Calculated properties

| formula | case | method | remark | result |
|---|---|---|---|---|
| α-cristobalite SiO2(101) with 4.9 × 10¹⁴ NH2 groups per cm² | reaction N-H* + Sn(NMe2)4 → N-Sn(NMe2)3* + HNMe2 (first ligand exchange), 1.63 nm² cell | transition-state theory on r2SCAN+rVV10 | this method missed its lab check on barriers; the surface is metastable, as it has a lower form | log10 of the rate constant of crossing the barrier in s⁻¹ (from the adsorbed state, 100 °C) 5.9; log10 of the rate constant of crossing the barrier in s⁻¹ (from the adsorbed state, 200 °C) 7.3; log10 of the rate constant of crossing the barrier in s⁻¹ (from the adsorbed state, 300 °C) 8.3; log10 of the rate constant of crossing the barrier in s⁻¹ (from the adsorbed state, 400 °C) 8.9 |
| 2×1-reconstructed silicon (100) surface with each dimer capped by one OH and one H, every OH at the same end along the row | reaction O-H* + AlCl3 → O-AlCl2* + HCl (first ligand exchange), 1.18 nm² cell | transition-state theory on r2SCAN+rVV10 | this method missed its lab check on barriers | log10 of the rate constant of crossing the barrier in s⁻¹ (from the adsorbed state, 100 °C) 0.7; log10 of the rate constant of crossing the barrier in s⁻¹ (from the adsorbed state, 200 °C) 3.2; log10 of the rate constant of crossing the barrier in s⁻¹ (from the adsorbed state, 300 °C) 4.9; log10 of the rate constant of crossing the barrier in s⁻¹ (from the adsorbed state, 400 °C) 6.0 |
| H-terminated Si0.5Ge0.5(100)-(2×1) with one H per dimer atom | etch step (*Ge)(*GeH)(*Si)SiF + HF(g) + H2O(g) → (*Ge)(*GeH)SiF2 + *SiH + H2O(g) (HF breaking the Si-Si back bond, with H2O as the proton's relay), at the Si that starts bonded to F at 1.61, Si at 2.36, Ge at 2.40 and Ge at 2.46 Å, whose 2.36 Å bond breaks, 1.22 nm² cell | transition-state theory on rev-vdW-DF2//r2SCAN+rVV10 | r2SCAN+rVV10 missed its lab check on barriers; one random arrangement of the alloy | log10 of the rate constant of crossing the barrier in s⁻¹ (from the adsorbed state, 25 °C) -7.4; log10 of the rate constant of crossing the barrier in s⁻¹ (from the adsorbed state, 250 °C) 0.5; log10 of the rate constant of crossing the barrier in s⁻¹ (from the adsorbed state, 600 °C) 4.6 |